Computed values

r²SCAN predicts that Cd replacing Mg in Mg₂AuAg (P4/mmm) (1-in-16 replacement) has a lattice constant a of 4.567 Å, a lattice constant c of 3.408 Å, a mean distance from the doped site to its 8 nearest neighbours of 2.892 Å and a change in volume per atom of 0.366 %.